Simulation summary

formula	symmetry	theory	remark	result
Sm6Fe2Ga	Immm	DFT (r2SCAN)	4f moments left out	highest magnetic moment on any atom 2.47 Bohr magnetons; magnetization 0.00 T; abs(P(EF)) 0.00 %; energy of the lowest non-ferromagnetic order relative to the ferromagnetic state -22 meV per magnetic atom
CrWF7	P-1	r2SCAN+U+rVV10	-	highest magnetic moment on any atom 2.39 Bohr magnetons; magnetization 0.00 T; energy of the lowest non-ferromagnetic order relative to the ferromagnetic state -7 meV per magnetic atom